Simulation summary

compound	space group	case	theory	result
PdNi4Cu4	I4/mmm	(100) surface, 7.6 Å film	PBEsol+SOC	magnetization M 0.22 μ_B/atom
Br2ISc	C2/m	-	rVV10	electron effective mass 1.14 m0
HfPd	Cmcm	Pt substituting for Pd, 1 in 12	DFT-PBEsol	energy of substitution -0.93 eV
F6SnSr	Fm-3m	-	DFT-PBEsol	bulk modulus B 51 GPa
BaPbS4Sr	P2_1/m	-	SCAN+rVV10	electron effective mass 0.55 m0
TaIrSi	Pnma	W substituting for Ta, 1 in 8	hybrid DFT (HSE06)	N(E) within ~0.4 eV of EF 0.218 states/eV per atom
OSe3Zn2	Pn-3m	-	DFT-PBEsol	N(E) within ~0.4 eV of EF 0.645 states/eV per atom
gallium monoxide	Immm	-	MACE-MPA-0 (machine-learned potential)	volume 13.5 Å³ per atom
La3LuO6	R-3	Se substituting for O (site 1 of 2), 1 in 24	HISS	computed widest band gap in the vicinity of the Fermi level 5.065 eV; computed energy gap between occupied and unoccupied states 5.065 eV
In5Sn6	C2/m	-	DFT (r2SCAN)	N(E) within ~0.4 eV of EF 0.427 states/eV per atom
Cu2MgPd9	P4/mmm	neutral Va(Cu), simulation box of 48 atoms	hybrid DFT (HSE06)	N(E) within ~0.4 eV of EF 0.663 states/eV per atom
AuRhSn2	P-3m1	-	DFT-PBEsol	Debye temperature (elastic) 229.7 K